C incorporated on the N sublattice (site 3 of 3) in monoclinic Ga4N3P (No. 6) (substituted fraction x = 1/12) was studied in HSE06, where its computed widest gap near the Fermi level equals 0.341 eV and its computed gap between filled and empty levels equals 0.000 eV.